{"compound": "h-BN", "system": "silicon at the boron position complexed with a boron-on-nitrogen antisite defect (SiB–BN), at the measured lattice, charge +1, atom: B with 2 B at 1.57 Å and 1 Si at 1.85 Å, part of the defect", "method": "r²SCAN ΔSCF", "remark": "such values missed their lab check, which had only other elements; less sure, as charge may have moved towards the hole", "B 1s core-level binding energy shift from the defect-free crystal [eV]": -2.54, "ΔEB(B 1s) due to final-state effects (vs. the pristine host) [eV]": -0.91}